{"compound": "amorphous Al2O3 surface with an OH density of 7.2 nm⁻²", "system": "reaction C2H5O* + H2 → EtOH + H* at a full inhibitor layer of ethanol (bound by EtOH + OH* → C2H5O* + H2O; 5.4 per nm²), surface cell area 1.11 nm²", "method": "r²SCAN+rVV10", "remark": "one patch of a glass that a learned potential made; the reference surface relaxed to a lower form; the slab has a lower form", "H-Al distance of the bond formed in the reaction, in the product geometry [angstrom]": 1.69}